DFT results

PBEsol run on diffusion of the pair of substitutional Mo and a vacancy on Si sites along the (011) twin boundary in MnP-type NiSi (remark: not checked against measurements) finished: defect segregation energy, E_seg, from the NiSi bulk to the boundary (negative for attraction) = -0.66 eV